crystal & symmetry & case & functional & remark & total magnetic moment per cell [μ_B] & largest local magnetic moment (spin contribution) [μ_B] \\
\hline
α-germanium selenide & - & substitutional niobium impurity at the germanium site (Nb$_{\mathrm{Ge}}$), 12.5% Nb-doped & HSE06 & doubtful & 1 & 0.816 \\
wolframite-type gallium tantalate & P2/c & substitutional iron impurity at the gallium site (Fe$_{\mathrm{Ga}}$), 1 in every 4 substituted & r2SCAN+rVV10 & - & 5 & 4.048 \\
monoclinic indium gallium aluminum nitride InGa$_3$Al$_2$N$_6$ & P2 & neutral nitrogen vacancy (V$_{\mathrm{N}}$) (next to 1 Al, 2 Ga and 1 In), 24-atom simulation cell & PBEsol & doubtful: it relaxed to a cell whose proportions differ from the given one's by over 8% & 0.777 & 0.108 \\
pyrite-type GeN2 & Pa-3 & Au substituting for Ge, 1 in 8 & vdW-DF2 & doubtful & 0.429 & 0.151 \\